In experiments on InP (F-43m), the band gap is 1.35 eV (300 K). Within G₀W₀@r2SCAN, zinc-blende InP is found to have a theoretical band gap by G0W0 of 1.45 eV.
BiZn7O3F13 (space group P-1) was studied in G₀W₀@r2SCAN, where its theoretical band gap by G0W0 equals 2.85 eV.
Within G₀W₀@r2SCAN, ordered SiSe1.5S0.5 (space group Cm, #8) is found to have a theoretical band gap by G0W0 of 3.82 eV.
Within G₀W₀@r2SCAN, Cd7 Cl2 S8 Zn2 (space group P-4m2, #115) is found to have a theoretical band gap by G0W0 of 2.76 eV.
Ga2 K1 Na1 O12 Ti4 (space group P-1, #2) was studied in G₀W₀@r2SCAN, where its theoretical band gap by G0W0 equals 5.43 eV.
Cd1 O6 Pb1 Te1 (space group P312, #149) (atoms: as cut) was studied in G₀W₀@r2SCAN, where its theoretical band gap by G0W0 equals 2.44 eV.
As1 Ga2 In2 O10 Tl1 (space group P-1, #2) was studied in G₀W₀@r2SCAN, where its theoretical band gap by G0W0 equals 3.23 eV.
Within G₀W₀@r2SCAN, Bi1 F5 O3 Zn3 (space group P2_1/m, #11) is found to have a theoretical band gap by G0W0 of 2.48 eV.
CsAl3Sb2Te2 (space group P42/mmc) was studied in G₀W₀@r2SCAN, where its theoretical band gap by G0W0 equals 2.21 eV.
As2 Ge1 O7 (space group P-1, #2) was studied in G₀W₀@r2SCAN, where its theoretical band gap by G0W0 equals 5.95 eV.
Within G₀W₀@r2SCAN, Cr2 O24 P4 Pb1 Sn3 (space group P1, #1) is found to have a theoretical band gap by G0W0 of 4.78 eV.
Within G₀W₀@r2SCAN, C1 O5 Y2 (space group C2/c, #15) is found to have a theoretical band gap by G0W0 of 7.05 eV.
Within G₀W₀@r2SCAN, Sr2BiInO6 (space group P21/c) (against: water) is found to have a theoretical band gap by G0W0 of 2.60 eV.
Within G₀W₀@r2SCAN, Al1 Cl2 O6 Sc1 Sr4 (space group Pmma, #51) is found to have a theoretical band gap by G0W0 of 6.35 eV.
Within G₀W₀@r2SCAN, La4 O9 Y2 (space group C2/m, #12) is found to have a theoretical band gap by G0W0 of 5.71 eV.
Ba2 O7 Sr2 (space group P4/m, #83) was studied in G₀W₀@r2SCAN, where its theoretical band gap by G0W0 equals 5.09 eV.
Experiment gives Ga2 O3 (C2/m) a band gap of 4.9 eV (direct). Within G₀W₀@r2SCAN, Ga2 O3 (space group R-3m, #166) is found to have a theoretical band gap by G0W0 of 3.15 eV.
O22 P6 Pt1 Sb2 (space group R-3, #148) was studied in G₀W₀@r2SCAN, where its theoretical band gap by G0W0 equals 3.83 eV.